Simulation summary

Crystal	Space group	Case	Method	Remark	Result
wolframite InTaO4	P2/c	start: r²SCAN	GW (G₀W₀@r2SCAN)	-	theoretical VBM–CBM gap 5.71 eV
ordered Sn$_{0.875}$Si$_{0.125}$O$_{2}$	C2, monoclinic	-	r2SCANh	-	theoretical VBM–CBM gap 3.10 eV
PbZr$_{2}$O$_{2}$	I4/mmm, tetragonal	(103) surface	RPBE	-	H adsorption energy (RPBE) -0.21 eV; N adsorption energy (RPBE) -1.14 eV; DFT-RPBE ΔΔE_ads(H − N) 0.92 eV
SrSCl	Cmce, orthorhombic	-	an estimate of Ce³⁺'s light (r2SCAN+U ΔSCF and a learned potential's force constants, scaled to measurement)	-	estimated Ce³⁺ 5d→4f emission energy 2.74 eV
MnGe2I6	P-31m	-	r2SCAN+rVV10	-	bulk modulus 18 GPa
ScZr$_{2}$In	P4/mmm, tetragonal	-	r2SCAN meta-GGA	-	maximum magnetic moment on an individual atom 0.40 μ_B; magnetisation μ$_{0M}$ 0.00 T; Fermi-level spin polarization magnitude 0.00 %; min(E$_{non}$-FM) − E$_{FM}$ -10 meV per magnetic atom
KInSe$_{2}$	Fdd2, orthorhombic	-	r2SCAN+rVV10	-	E$_{form}$ -1.07 eV atom⁻¹
MnCdSb	P4/nmm, tetragonal	-	r2SCAN meta-GGA	-	G 24 GPa; E 63 GPa
InSeS	P2$_{1}$/c, monoclinic	-	r2SCAN+rVV10	-	G 18 GPa; E 47 GPa
Ti$_{3}$Pb	P6$_{3}$/mmc, hexagonal	(10-10) surface	r2SCAN meta-GGA	-	γ$_{surf}$ 1.22 J/m2
Mg$_{32}$Rh$_{31}$AgSi$_{32}$	Cm, monoclinic	-	r2SCAN meta-GGA	-	density ρ 5.60 g/cm3; ΔE vs. competing phases 4 meV/atom; energy of cohesion 4.64 eV atom⁻¹; Fermi-level density of states 0.36 per eV per atom
Ti3Pd	Pm-3n	(211) surface	r2SCAN meta-GGA	on (211), nearest to Ti	DFT-r2SCAN reaction barrier for H$_{2}$S dissociation from the adsorbed molecular precursor 0.13 eV; energy of the H$_{2}$S dissociation transition state with the r2SCAN functional -0.963 eV
Cu2SiSe3	Cc	neutral Se vacancy	r2SCAN meta-GGA	-	M$_{tot}$(with vacancy) − M$_{tot}$(pristine) 0.00 μ_B
LaCu$_{2}$O$_{4}$	C2/c, monoclinic	-	r2SCAN meta-GGA	-	volume 12.0 Å³ per atom
Ag$_{2}$ZnSiTeSe$_{3}$	Cm, monoclinic	-	r2SCAN meta-GGA	-	ion-clamped dielectric constant (r²SCAN) 7.81
Cu$_{2}$GaAlSe$_{4}$	I-4, tetragonal	-	the study of doping limits (r2SCAN, against HSE06's band edges)	-	upper limit of the Fermi level under n-type doping, measured down from the CBM 0.75 eV; lowest Fermi level attainable by p-type doping, referenced to the VBM -0.28 eV; max(n-type doping limit below CBM, p-type doping limit above VBM) 0.75 eV